Q: What does r2SCAN meta-GGA give for NaHg2F5 (Cmcm)?
A: The field gradient Vzz (Hg) is -9.70 ×10²¹ V/m² and the field gradient's asymmetry (Hg) is 0.58.

Task: estimate the r2SCAN meta-GGA result for Ba8PdAs2 (#12).
Answer: field gradient Vzz (As) -2.38 ×10²¹ V/m², field gradient's asymmetry (As) 0.19, quadrupole coupling size (As) 17.9 MHz and highest NQR line (As) 9.01 MHz

Q: What does r2SCAN meta-GGA give for La2Pt2Si (#71)?
A: The field gradient Vzz (Pt) is 41.5 ×10²¹ V/m² and the field gradient's asymmetry (Pt) is 0.26.

Task: estimate the r2SCAN meta-GGA result for Nb14VPt (#123).
Answer: field gradient Vzz (Pt) 2.40 ×10²¹ V/m² and field gradient's asymmetry (Pt) 0.00